Crystal; Space group; Method; Mean distance from the As site to its 2 nearest neighbours [Å]
Rb3NaAu2As2; Pm; HSE06 hybrid DFT; 2.500
La2AgAs2O; C2/m; DFT (PBEsol); 2.566